First-principles data

- SrCaGa2Sn2 in P63/mmc: DFT-r2SCAN mean Bader charge (Sr) 1.39 e, mean Bader charge (Ca) 1.33 e, mean Bader charge (Ga) -0.48 e, mean Bader charge (Sn) -0.89 e